First-principles data

## CaYSe2F (P4/nmm, #129), Y(Ca)× center, 30-atom simulation cell, with respect to the elemental phases
SevenNet-0 (machine-learned potential) results
formation energy: -0.86 eV

## Hf6PdIn2 (P-62m, #189), In(Hf)× center (13-fold site), 27-atom simulation cell, with respect to the elemental phases
HSE results
remark: doubtful: it includes the strain energy of another functional's geometry
formation energy: 0.40 eV

## ordered In0.4Al0.6N (R3m, #160), V(Al)× center (site 2 of 3), 40-atom simulation cell, with respect to the elemental phases
r2SCAN+D3(BJ)-ATM results
formation energy: 9.23 eV

## Sc3Ti5N8 (R-3m), neutral Ti-on-Sc antisite, 32-atom cell, from the pure elements
r²SCAN results
formation energy: 0.60 eV

## Ir3PtAl4 (P4/mmm, #123), H(i)× center, 32-atom simulation cell, with respect to the elemental phases
GGA-PBEsol results
formation energy: 1.22 eV

## Ga3Al4P6As (R3m), neutral Ga vacancy (next to 3 As and 1 P), 56-atom cell, from the pure elements
r2SCAN+rVV10 results
remark: doubtful
formation energy: 3.71 eV

## HfGa2 (Cmmm, #65), V(Hf)× center, hafnium-rich, 36 atoms/cell
GGA-PBEsol results
formation energy: 2.30 eV

## ZrRuAl (P31m), neutral Zr-on-Al antisite, 27-atom cell, from the pure elements
GGA-PBEsol results
formation energy: 1.01 eV

## ordered Sc0.25In0.375Ga0.375N (Cm, #8), V(N)× center (site 8 of 8), 32-atom simulation cell, with respect to the elemental phases
r²SCAN results
formation energy: 2.82 eV

## Mg3Y3PdGa2 (P31m, #157), Ga(Mg)× center, 27-atom simulation cell, with respect to the elemental phases
HSE results
remark: doubtful: it includes the strain energy of another functional's geometry
formation energy: -0.77 eV

## Ba2SrAg6 (P-31m, #162), V(Ag)× center, 27-atom simulation cell, with respect to the elemental phases
GGA-PBEsol results
formation energy: 0.62 eV

## Ti4CrCN4 (R3m, #160), V(C)× center, 40-atom simulation cell, with respect to the elemental phases
PET-OMat-S (machine-learned potential) results
formation energy: 0.99 eV